Simulation summary

Task: estimate the GGA-PBEsol result for AlBN2 [P3m1] (+1.5% biaxial strain in the (0001) plane, other dimensions held).
Answer: total energy per atom referenced to zero strain 6.412 meV/atom and average in-plane stress (σxx + σyy)/2 (tensile > 0) 8.363 GPa

Q: What does r2SCAN+rVV10 give for a nanosheet of ReOsO6 (+0.8% biaxial strain in its plane)?
A: The N(E) within ~0.2 eV of EF is 0.273 states/eV per atom, the spin polarization ratio near the Fermi energy is 28.38 % and the largest on-site spin moment is 0.679 Bohr magnetons.

Task: estimate the PBEsol0 result for NaIn4I5 [R-3m].
Answer: computed band gap 2.24 eV

Q: What does r²SCAN give for PbHgAg2S2Te2 [C2] (+2% uniaxial strain along [010])?
A: The atomic volume is 29.8 Å^3/atom.